Simulation summary

With DFT-r2SCAN, we obtain for ruthenium on the indium site in c-diindium trioxide (at the 8a Wyckoff position with 6 O nearest neighbours, average distance 2.18 Å) a Bader charge of the Ru atom (defect charge +2) of 2.16 e and a Bader charge of the Ru atom (defect charge +1) of 1.90 e. With r²SCAN-D4//ωB97X-D3(BJ), we obtain for the gas-phase reaction HfI4 + Si(OH)(CH3)(OSiH3)2 → Hf(OSi(CH3)(OSiH3)2)I3 + HI (second reactant: a molecular model of a silanol beside a methyl; surface modeled: a low-k organosilicate) (remark: not checked against measurements) a reaction enthalpy at 298 K of -35.3 kJ/mol. With ωB97X-D3(BJ), we obtain for gaseous GeMe3(SMe) (name: (methanethiolato)trimethylgermane) a Hirshfeld charge on the Ge atom of 0.38 e, a Hirshfeld charge on each methyl ligand of -0.07 e and a Hirshfeld charge on the methanethiolato ligand of -0.14 e. With DFT-r2SCAN, we obtain for interstitial hydrogen adjacent to carbon on the boron site in cubic boron nitride (charge 0, atom: N with 1 H at 1.27 Å and 3 B at 1.47 Å, 1.3 Å from the defect) a Bader charge of N (ground state) of -2.14 e and a change in the Bader charge of N (from the perfect crystal) of 0.05 e. Calculations on the Si-Si bond-breaking attack of OH⁻(aq) on the Si(OH)<sub>3</sub>-SiH<sub>3</sub> cluster model of silicon (explicit solvation by 3 further H2O, 1 mol dm⁻³ etchant, by an associative mechanism) with PBE0-D3(BJ)/SMD//B3LYP-D4 (remark: this method missed its lab check; the change with temperature is unreliable) yield a log10 of the Eyring rate per bond in s⁻¹ (80 °C, 1 mol/L of etchant) of 4.7. With optB88-vdW//rev-vdW-DF2, we obtain for H adatom on Mo(110) already carrying 5.3 Br atoms/nm² (slab cell with a surface area of 1.12 nm²) (remark: the same calculation in rev-vdW-DF2 missed its lab check on clean surfaces) a formation energy (against H2(g)) of -0.53 eV and a change in adsorption energy from the clean surface (positive if weaker) of 0.14 eV. Calculations on the gas-phase silylation WBr5 + SiH4 → W(SiH3)Br4 + HBr with transition-state theory with Eckart tunneling on ωB97M-V//ωB97X-D3(BJ) (remark: not checked against measurements; a structure keeps a stray imaginary mode; strong spin-orbit coupling is left out) yield a log10 of the rate constant in cm³ molecule⁻¹ s⁻¹ (100 °C, high-pressure limit) of -26.3, a log10 of the rate constant in cm³ molecule⁻¹ s⁻¹ (200 °C, high-pressure limit) of -23.5, a log10 of the rate constant in cm³ molecule⁻¹ s⁻¹ (300 °C, high-pressure limit) of -21.6 and a log10 of the rate constant in cm³ molecule⁻¹ s⁻¹ (400 °C, high-pressure limit) of -20.2. With r²SCAN+rVV10, we obtain for a surface O atom (bonded to Ta, and to Al of the adsorbate; 1.2 Å below the adsorbate-free surface's top heavy atom) beside the adsorbed product of the step O-H* + AlMe3 → O-AlMe2* + CH4 on amorphous Ta<sub>2</sub>O<sub>5</sub> surface at a coverage of 4.7 OH per nm² (adsorbed at an areal density of 0.79/nm²) (remark: one small patch, and a learned potential made the glass; the surface is metastable, as it has a lower form; the product may have lower forms) a bond length O-Ta of 1.83 Å and a bond length O-Al (to the adsorbate) of 1.81 Å. Calculations on wurtzite AlN with Ge on 12.5% of the cation sites and compensating vacancies on 4.17% of the cation sites (stress-free, one quasi-random Al40Ge6N48 cell, single domain) with r²SCAN+rVV10 (remark: not checked against measurements) yield an elastic constant C11 of 374 GPa, an elastic constant C12 of 128 GPa, an elastic constant C13 of 98 GPa, an elastic constant C33 of 356 GPa and an elastic constant C44 of 111 GPa. Calculations on the isolated neutral Mg–V diatomic system (lowest-energy state found, with respect to the isolated atoms) with scalar-relativistic CCSD(T) (remark: not checked against measurements) yield an interaction energy (0.15 Å apart) of 9676.4 eV, an interaction energy (0.2 Å apart) of 5525.4 eV, an interaction energy (0.25 Å apart) of 3472.0 eV, an interaction energy (0.3 Å apart) of 2360.5 eV, an interaction energy (0.35 Å apart) of 1657.9 eV and an interaction energy (0.4 Å apart) of 1154.3 eV. Calculations on CH<sub>3</sub>NHCH_ad → CH<sub>3</sub>NHC_ad + H_ad on δ-Ni<sub>2</sub>Si (100) (Ni-terminated, axes b < a < c) with r²SCAN+rVV10//rev-vdW-DF2 (remark: not checked against measurements) yield a reaction energy (each species adsorbed separately) of 0.30 eV. With RPBE//rev-vdW-DF2, we obtain for *CH<sub>3</sub>O → *CH<sub>3</sub> + *O over Ni(111) (remark: not checked against measurements) a reaction energy (each species adsorbed separately) of -0.12 eV. With RPA+rSE@PBEsol//r²SCAN+rVV10, we obtain for HCl on fluorinated monoclinic HfO<sub>2</sub>(-111) with 18.3 F/nm² (molecular adsorption, coverage 0.76 nm⁻²) (remark: not checked against measurements; the surface is metastable, as it has a lower form; a bond of the surface opens) an adsorption energy (negative if bound) of -0.36 eV. Calculations on one impact of a neutral 25 eV Ar atom on clean (0001) surface of ruthenium (incident along the normal, aimed at a point 0.1 Å from the middle of the widest gap between the top atoms, on a line that passes 1.46 Å from Ru at the top and 1.58 Å from Ru at the top, slab at 0 K) with r²SCAN molecular dynamics (remark: not checked against measurements; one trajectory, not a mean) yield a number of the slab's bonds left broken of 0.00. Calculations on titanium occupying the silicon site at a single Shockley fault with (3,1) stacking on the (0001) plane of SiC (carborundum) (No. 186) (4H, Zhdanov sequence towards the Si face, q = 0) with r²SCAN (VASP) (remark: not checked against measurements) yield a segregation energy (on the site nearest the fault plane, negative if bound, from the bulk's cubic site) of 0.102 eV and a segregation energy (on the lowest site near the fault, negative if bound, from the bulk's cubic site) of -0.009 eV. With LAK on r²SCAN geometries, we obtain for a Zn atom (neighbours O at 1.86, 1.91 and 1.91 Å; nearest metal Zn at 2.80 Å; 2.41 Å from the defect) at an O vacancy (charge +2; the missing O was bonded to 4 Zn; nearest metals Zn at 1.9 Å, Zn at 2.4 Å, Zn at 2.7 Å, Zn at 2.8 Å and Ga at 3.1 Å) in amorphous Ga-Zn oxide (Ga:Zn = 1:5) (remark: such values missed their lab check; a learned potential made the glass; includes a lasting rearrangement of the glass) a quadrupole coupling C_Q of ⁶⁷Zn of 55.1 MHz and a field-gradient asymmetry η of 0.12. With HSE06 on r²SCAN geometries, we obtain for a Zn atom (bonded to 4 O and 1 H; to 4 O without the defect; 1.84 Å from the defect) at an O vacancy holding two H (charge 0; as two H on metals; the missing O was bonded to 2 In, 1 Ga and 1 Zn; nearest metals In at 2.1 Å, In at 2.1 Å, Ga at 2.3 Å, Zn at 2.8 Å and Ga at 3.3 Å) in amorphous In-Ga-Zn oxide (In:Ga:Zn = 3:1:2) (remark: such values missed their lab check; a learned potential made the glass; includes a lasting rearrangement of the glass) a quadrupole coupling C_Q of ⁶⁷Zn of -35.5 MHz. With r²SCAN+rVV10, we obtain for charge-compensated W-doped polar orthorhombic HfO<sub>2</sub> (Pca2_1) with W on 12.5% and vacancies on 6.25% of the cation sites (zero external stress, one Hf<sub>26</sub>W<sub>4</sub>O<sub>64</sub> SQS supercell, one domain, index 1 for the long axis and 3 for the polar axis, pointing along P relative to fluorite) a clamped-ion piezoelectric constant e33 of 0.54 C/m², an internal-strain part of the piezoelectric constant e33 of -2.33 C/m² and a clamped-ion elastic constant C33 of 447 GPa. Calculations on CoCp(CO)2 adsorbed on Co(0001) with detailed balance with unit sticking on optB88-vdW//rev-vdW-DF2 (remark: the same calculation in rev-vdW-DF2 missed its lab check on binding energies) yield a log10 of the desorption rate constant in s⁻¹ (200 °C) of -7.0, a log10 of the desorption rate constant in s⁻¹ (300 °C) of -2.5 and a log10 of the desorption rate constant in s⁻¹ (400 °C) of 0.6. With scalar-relativistic MP2, we obtain for the isolated neutral Na–Pt diatomic system (lowest-energy state found, with respect to the isolated atoms) (remark: not checked against measurements; lacks spin-orbit coupling, which matters here) an interaction energy (0.9 Å apart) of 158.8 eV, an interaction energy (1 Å apart) of 99.78 eV, an interaction energy (1.1 Å apart) of 62.93 eV, an interaction energy (1.2 Å apart) of 39.87 eV, an interaction energy (1.3 Å apart) of 24.77 eV and an interaction energy (1.4 Å apart) of 15.26 eV. With LC-ωPBE-D3(BJ)/SMD//B3LYP-D4, we obtain for the aqueous-phase reaction SiH(GeH<sub>3</sub>)<sub>2</sub>-SiH<sub>3</sub> + HF<sub>2</sub>⁻ (Si–Si cleavage, SiGe cluster model) (explicit solvation by 3 further H2O, 1 mol dm⁻³ etchant, by an associative mechanism) (remark: this method missed its lab check; no saddle was found, so a constrained structure stands in for it) a Gibbs energy of the second transition state relative to the separated reactants (Si-Si breaks, 25 °C) of 136.5 kJ/mol. Calculations on Yb-doped tetragonal (P42/nmc) Hf<sub>0.5</sub>Zr<sub>0.5</sub>O<sub>2</sub> with Yb on 18.8% of cation sites and compensating vacancies on 4.69% of O sites (zero external stress, random alloy modelled by one Hf<sub>13</sub>Zr<sub>13</sub>Yb<sub>6</sub>O<sub>61</sub> SQS) with DFT-PBEsol (remark: not checked against measurements; nearer to cubic than to tetragonal) yield a shortest edge of the pseudocubic cell of 5.103 Å, a middle edge of the pseudocubic cell of 5.110 Å and a longest edge of the pseudocubic cell of 5.116 Å. Calculations on the gas-phase reaction [InF]2 → 2 InF with a collision-limit estimate on CCSD(T)//PBE0-D3(BJ) (remark: not checked against measurements) yield a log10 of an upper bound on the high-pressure rate constant in s⁻¹ (200 °C) of 1.7, a log10 of an upper bound on the high-pressure rate constant in s⁻¹ (300 °C) of 4.2 and a log10 of an upper bound on the high-pressure rate constant in s⁻¹ (400 °C) of 6.0. Calculations on GaN in the flat-layer P6_3/mmc-type hexagonal structure (planarity imposed), with Zn on 33.3% and Nb on 16.7% of cation sites (zero external stress, random alloy modelled by one Ga<sub>24</sub>Zn<sub>16</sub>Nb<sub>8</sub>N<sub>48</sub> SQS) with HSE06 on r²SCAN+rVV10 geometries (remark: not checked against measurements) yield a highest filled level relative to the wurtzite phase's (aligned at the anions) of -0.70 eV and a lowest empty level relative to the wurtzite phase's (aligned at the anions) of -0.18 eV.